HSE06 gives C_O-Si_Hf in m-HfO2 (energetically preferred configuration in each charge state) (remark: not checked against measurements) a lowest eigenvalue of the elastic dipole tensor in charge state -2, with the Fermi level at the VBM (positive for lattice expansion) of -11.7 eV, an elastic dipole P_mid (intermediate eigenvalue, positive for outward expansion of the crystal), charge -2, EF = VBM of 5.1 eV and a largest principal value of the elastic dipole tensor in charge state -2 with the Fermi level at the VBM (positive for lattice expansion) of 16.6 eV.
DD-r2SCAN predicts that Cu on Si's site in 3C-SiC [F-43m] (in its lowest form at each charge) (remark: the spin is unsure; not checked against measurements) has a lowest eigenvalue of the elastic dipole tensor in charge state -1, with the Fermi level at the VBM (positive for lattice expansion) of 3.0 eV, an elastic dipole P_mid (intermediate eigenvalue, positive for outward expansion of the crystal), charge -1, EF = VBM of 3.0 eV and a largest principal value of the elastic dipole tensor in charge state -1 with the Fermi level at the VBM (positive for lattice expansion) of 10.8 eV.